[r2SCAN, initial state alone] RbZnScSe3 [Cmcm], element: Zn: mean initial-state estimate of the Zn 2p3/2 binding energy = 1020.28 eV, range of the initial-state estimates of Zn 2p3/2 over the sites = 0.00 eV